First-principles data

hydroxylated wz-ZnO(0001) (5.6 μ-OH nm⁻²), surface Zn atom (bonded to 3 O, and to F of the adsorbate; 1.5 Å below the adsorbate-free surface's top heavy atom) beside the adsorbed product of the step O-H* + WF6 → O-WF5* + HF, areal coverage of 0.92 per square nanometer; r2SCAN ΔSCF on r2SCAN+rVV10 geometries (remark: its lab check passed, but had no case like this; the slab has an unscreened polarization field; the slab's own field lowers the top's lines by roughly 0.2 eV against the substrate's; the product may have lower forms); Zn 2p3/2 chemical shift referenced to the substrate's own Zn 2p3/2 line 0.14 eV; Zn 2p3/2 initial-state shift vs. the substrate line -0.08 eV